First-principles data

Q: What does r²SCAN with HSE06 band edges give for P at an interstitial site (P_{i}) in diamond-cubic germanium (space group Fd-3m) (under the most favourable growth conditions for the dopant, Δμ_P = -0.05 eV relative to the elemental phase) (remark: an unsure finite-size correction; a lower state may be missing; the defect may not keep this charge in a larger cell; not checked against measurements)?
A: The formation energy with Fermi level at valence band top (charge -2) is 5.48 eV.

Q: What does ωB97M-V//ωB97X-D3(BJ) give for dissociative electron ionization of gaseous CH2(SiCl3)2 to SiCl3, rearranged SiCl3CH2⁺ and 2e⁻ (parent molecule: bis(trichlorosilyl)methane) (remark: not checked against measurements)?
A: The thermochemical threshold energy at 0 K is 12.57 eV.

Task: estimate the HSE06 on r²SCAN geometries result for an In atom (neighbours O at 2.08, 2.17, 2.18, 2.23, 2.26 and 2.31 Å; nearest metal Zn at 2.85 Å; 4.32 Å from the defect) at an O vacancy (charge +1; the missing O was bonded to 2 In and 2 Zn; nearest metals Zn at 2.0 Å, In at 2.3 Å, Zn at 2.5 Å, In at 2.9 Å and Zn at 3.3 Å) in amorphous In-Zn mixed oxide with a molar In-to-Zn ratio of 1:5 (remark: a learned potential made the glass; it may ionize in a larger cell; this form is never the stable one in HSE06).
Answer: net s spin on the atom (in its PAW sphere) 0.007 electrons, net p spin on the atom (in its PAW sphere) 0.002 electrons and net d spin on the atom (in its PAW sphere) 0.000 electrons

Task: estimate the r²SCAN+rVV10 result for ML SnTe (structure type: SnS) (+4% strain in the ZZ direction, AC lattice constant fixed, relaxed from a polar geometry) (remark: not checked against measurements; another form is lower than the polar one).
Answer: valence band maximum relative to the vacuum above (at 0.80 of the way from Γ to Y) -4.599 eV and conduction band minimum relative to the vacuum above (at 0.80 of the way from Γ to X) -3.551 eV